DFT results

HISS predicts that Sn on Si's site next to interstitial H in diamond cubic Si in Fd-3m (net spin 0 μB at charge +1 and 1 μB at charge 0, in a metastable form at charge 0) (remark: one charge is never the lowest (negative U); such barriers missed their lab check, and real ones can be far lower) has an electron capture barrier from Marcus theory (initial charge state +1) of 0.00 eV. r2SCAN gives N at an interstitial site (Nᵢ) in monoclinic gallium sesquioxide (total spin moment of 0 μB in the +3 charge state and 1 μB in the +2 charge state, with a metastable structure in the +3 charge state) (remark: the same atoms are lower as another defect; such barriers missed their lab check, and real ones can be far lower) an electron capture barrier from Marcus theory (initial charge state +3) of 0.31 eV. DD-r²SCAN predicts that N at an interstitial site (Nᵢ) in monoclinic hafnium(IV) oxide (total magnetic moment 1 μB for q = +2 and 0 μB for q = +1) (remark: the host also self-traps holes; such barriers missed their lab check, and real ones can be far lower) has a Marcus barrier for hole capture in charge state +1 of 0.03 eV. r2SCAN gives substitutional Sb on the N site (Sb(N)) in wurtzite gallium mononitride in P6₃mc (total magnetic moment 2 μB for q = +2 and 1 μB for q = +1) (remark: the spin is unsure; such barriers missed their lab check, and real ones can be far lower) an electron capture barrier from Marcus theory (initial charge state +2) of 2.05 eV, a hole capture barrier E_b (classical, CCD, initial charge state q = +1) of 0.04 eV and a Marcus barrier for hole capture in charge state +1 of 0.04 eV. DD-r²SCAN predicts that Ta on Si's site in 4H-SiC in P63mc (on the quasi-cubic site of Si, net spin 0 μB at charge +1 and 1 μB at charge 0) (remark: such barriers missed their lab check, and real ones can be far lower) has an electron capture barrier from Marcus theory (initial charge state +1) of 0.16 eV. r2SCAN gives Cu on a lattice site (Cu(Ge)) in germanium-I (total magnetic moment 1 μB for q = 0 and 2 μB for q = -1) (remark: the spin is unsure; depends on the cell's size; the carrier changes its orbital on the way; such barriers missed their lab check, and real ones can be far lower) an electron capture barrier from Marcus theory (initial charge state 0) of 2.10 eV and a Marcus barrier for hole capture in charge state -1 of 0.16 eV. HISS predicts that C at an interstitial site (Cᵢ) in beta-trisilicon tetranitride (total spin moment of 1 μB in the +1 charge state and 2 μB in the 0 charge state, with a metastable structure in the +1 charge state) (remark: the carrier changes its orbital on the way; one vibration describes it poorly; from an extrapolated curve; such barriers missed their lab check, and real ones can be far lower) has an electron capture barrier from Marcus theory (initial charge state +1) of 0.71 eV, a hole capture barrier E_b (classical, CCD, initial charge state q = 0) of 0.10 eV and a Marcus barrier for hole capture in charge state 0 of 0.09 eV. DD-r²SCAN predicts that C on O's site in α-quartz SiO2 in P3221 (net spin 1 μB at charge +1 and 2 μB at charge 0, in a metastable form at charge 0) (remark: one charge is never the lowest (negative U); one vibration describes it poorly; other motions may carry the capture; the carrier changes its orbital on the way; such barriers missed their lab check, and real ones can be far lower) has a Marcus barrier for hole capture in charge state 0 of 1.05 eV.